Calculated properties

[anisotropic Eliashberg theory in PBEsol] tetragonal IrLu2Rh in #123: anisotropic Eliashberg Tc = 0.0 K